{"compound": "rhombohedral zinc nickel iron oxide ZnNiFe4O8", "space_group": "R3m", "system": "at 300 K", "method": "r2SCAN+U", "50% quantile of the κL-weighted phonon frequency distribution for a 100 nm grain size [cm⁻¹]": 95, "90% quantile of the κL-weighted phonon frequency distribution for a 100 nm grain size [cm⁻¹]": 284}
{"compound": "tetragonal O3 S1 Zn4", "space_group": "I-42m", "system": "at 300 K", "method": "DFT (r2SCAN)", "50% quantile of the κL-weighted phonon frequency distribution for a 100 nm grain size [cm⁻¹]": 76, "90% quantile of the κL-weighted phonon frequency distribution for a 100 nm grain size [cm⁻¹]": 164}
{"compound": "YbMoO4Cl", "space_group": "P-1", "system": "at 300 K", "method": "DFT (r2SCAN)", "50% quantile of the κL-weighted phonon frequency distribution for a 100 nm grain size [cm⁻¹]": 50, "90% quantile of the κL-weighted phonon frequency distribution for a 100 nm grain size [cm⁻¹]": 201}
{"compound": "rhombohedral K3 S3 Sb1 Se1", "space_group": "R3c", "system": "at 300 K", "method": "r2SCAN+rVV10", "50% quantile of the κL-weighted phonon frequency distribution for a 100 nm grain size [cm⁻¹]": 42, "90% quantile of the κL-weighted phonon frequency distribution for a 100 nm grain size [cm⁻¹]": 145}
{"compound": "YbVO4", "space_group": "I41/amd", "system": "at 300 K", "method": "DFT (r2SCAN)", "50% quantile of the κL-weighted phonon frequency distribution for a 100 nm grain size [cm⁻¹]": 78, "90% quantile of the κL-weighted phonon frequency distribution for a 100 nm grain size [cm⁻¹]": 305}
{"compound": "perovskite GdMnO3", "system": "at 600 K", "method": "r2SCAN+U", "50% quantile of the κL-weighted phonon frequency distribution for a 100 nm grain size [cm⁻¹]": 74, "90% quantile of the κL-weighted phonon frequency distribution for a 100 nm grain size [cm⁻¹]": 427}
{"compound": "RbLiLa2Se4", "space_group": "Cmcm", "system": "at 600 K", "method": "r2SCAN+rVV10", "50% quantile of the κL-weighted phonon frequency distribution for a 100 nm grain size [cm⁻¹]": 42, "90% quantile of the κL-weighted phonon frequency distribution for a 100 nm grain size [cm⁻¹]": 116}
{"compound": "cubic cobalt iron sulfide Co5FeS8", "space_group": "F-43m", "system": "at 600 K", "method": "DFT (r2SCAN)", "50% quantile of the κL-weighted phonon frequency distribution for a 100 nm grain size [cm⁻¹]": 91, "90% quantile of the κL-weighted phonon frequency distribution for a 100 nm grain size [cm⁻¹]": 226}